- CHC(a) → CH(a) + C(a), Mo3Si(110), Si termination: optB88-vdW//rev-vdW-DF2 (remark: not checked against measurements) reaction energy (each species adsorbed separately) 0.89 eV
- amorphous SiO2 with 4.1 OH per nm², reaction C4H10O3P* + H* → C4H10 + HO3P* at a full inhibitor layer of butylphosphonic acid (bound by BuPO3H2 + OH* → PC4H10O3* + H2O; 3.4 per nm²), 1.45 nm² cell: optB88-vdW//r2SCAN+rVV10 (remark: r2SCAN+rVV10 missed its lab check on layers' densities and losses; one patch of a glass that a learned potential made; other bonds change too; the slab has a lower form) reaction energy (to the adsorbed products) 2.15 eV, reaction energy (to the separated products) 2.86 eV, desorption energy of the gaseous product 0.71 eV
- bare Ta(110), etch step Cl2(g) → 2 Cl (each on 3 Ta) (Cl2 breaking its Cl-Cl bond), 1.23 nm² cell: r2SCAN+rVV10 (remark: not checked against measurements) reaction energy (from the separated reactants to the product) -7.37 eV
- clean Si(001)-2×1 with rebonded SB steps, reaction H2O(g) → OH* + H* (dissociative adsorption) at two neighbouring rebonded atoms at a step's foot (bare Si and bare Si), 4.73 nm² cell: RPBE//r2SCAN+rVV10 (remark: not checked against measurements; a structure isn't fully relaxed; its electronic state is in doubt; the steps were kept buckled, though a level form with spins is lower in some methods) reaction energy (from the separated reactants to the product) -2.23 eV
- pristine (100) surface of TiN, reaction [C6H5S]* + Ru(tmm)(CO)3 → [C6H5S]Ru(tmm)(CO)2* + CO (Ru(tmm)(CO)3 = tricarbonyl(trimethylenemethane)ruthenium) at a full inhibitor layer of benzenethiol (bound by PhSH → C6H5S* + ½ H2; 2.8 per nm²), less one molecule per cell,, A = 1.78 nm² per cell: rev-vdW-DF2//r2SCAN+rVV10 (remark: not checked against measurements) reaction energy (from the separated reactants to the adsorbed products) 0.33 eV, reaction energy (from the separated reactants to the separated products) 0.53 eV
- surface reaction Ir(CH2CHCH2)(CO)3* + O* ⟶ Ir(CH2CHCH)(CO)3* + OH* on the Ir(211) slab: RPBE//rev-vdW-DF2 (remark: this method puts whole depositions too far uphill) reaction energy (each species adsorbed separately) -0.79 eV
- reaction Mo(CH2CCH2)Cp(CO)2* → MoCp(CO)2* + CH2CCH2* on Mo(111): optB88-vdW//rev-vdW-DF2 (remark: this method puts whole depositions too far uphill) reaction energy (each species adsorbed separately) -0.11 eV
- surface reaction Al(N(CH3)2)Br2(ads) → Al(N(CH3)2)Br(ads) + Br(ads) on aluminum-terminated Al3Ti(110): r2SCAN+rVV10//rev-vdW-DF2 (remark: this method puts whole depositions too far uphill) reaction energy (each species adsorbed separately) 0.14 eV
- cleavage of surface-bound SiO into adsorbed O and Si atoms on the Ni/Si-terminated (111) facet of NiSi: r2SCAN+rVV10//rev-vdW-DF2 (remark: not checked against measurements) reaction energy (each species adsorbed separately) -0.12 eV
- surface decomposition of HN(CH3)2* to N(CH3)2* + H* on the Si termination of Mo5Si3(110): optB88-vdW//rev-vdW-DF2 (remark: not checked against measurements) reaction energy (each species adsorbed separately) -0.77 eV
- reaction Ru(Me-amd)2* → Ru(Me-amd)* + Me-amd* on Ru/Si-terminated CsCl-type RuSi(110), Me-amd: N,N'-dimethylacetamidinate: rev-vdW-DF2 (remark: this method puts whole depositions too far uphill) reaction energy (each species adsorbed separately) 0.72 eV
- the reaction CH3OH* + F* → CH3O* + HF* on Ru(0001): optB88-vdW//rev-vdW-DF2 (remark: not checked against measurements) reaction energy (each species adsorbed separately) 0.14 eV